DFT results

[DFT (r2SCAN)] AgBi2CuCl8 (P2/c): volume = 24.4 Å³/atom
[DFT (r2SCAN)] V8TlSe14S2 (Pmm2, no. 25): density = 4.61 g/cm³, energy above competing phases = 31 meV/atom, cohesive energy = 4.08 eV/atom
[PBE0] LiBa7Ca8(O2)16 (P1): energy of formation = -1.85 eV/atom
[DFT (r2SCAN)] Sc4KAs3Te2 (R-3m, no. 166): shear modulus = 38 GPa, Young's modulus = 93 GPa